compound  system  theory  Ag acceptor level above the valence band maximum [eV]  depth ΔE of the deepest defect level from the closer of Ec and Ev [eV]
wurtzite beryllium sulphide  Ag atom occupying a Be lattice site  r2SCAN, against HSE06's band edges  1.27  1.27